## ferruccite (NaBF4) (Cmcm), (001) surface, 13.8 Å film
PBE+D3(BJ) results
calculated minimum direct band gap: 8.206 eV

## ordered CdBr₁.₅Cl₀.₅ (Fmm2)
SevenNet-l3i5+D3(BJ) (machine-learned potential) results
highest Γ-point phonon frequency of the simulation cell: 234.1 cm^-1
formation energy referenced to the P4̄m2 phases of CdCl₂ and CdBr₂: 1.822 meV/atom

## TiW3 (C2/m), (100) surface, 4.5 Å film
DFT (LDA) results
calculated bandgap energy: 0.00 eV

## LuYN₂ (1 1 0) (P4/mmm), 4.7 Å film
DFT-PBE results
electron affinity χ: 2.18 eV

## strontium iron arsenide (SrFe₂As₂) (I4/mmm), (1 0 1) surface, 7.5 Å film
DFT-r2SCAN results
remark: doubtful
work function φ: 3.50 eV

## NiCo2SiGe (P3m1)
PET-OMat-S (machine-learned potential) results
Hill-averaged shear modulus G_H: 67.67 GPa
Hill-averaged Young's modulus: 180.9 GPa
elastic tensor component C11: 286.7 GPa
elastic tensor component C12: 185.0 GPa
elastic tensor component C13: 95.26 GPa
elastic tensor component C33: 335.5 GPa

## hexagonal GST147 (P3̄m1), substitutional Bi impurity at the Sb site (site 2 of 2), 1 in 16
DFT (LDA) results
remark: doubtful: it includes the strain energy of another functional's geometry
substitution energy E_sub: -0.20 eV

## α-Zr (P63/mmc), (0001) surface, 12.9 Å film
revPBE results
work function φ: 4.10 eV
experiment: Zr (α, P63/mmc): work function = 4.05 eV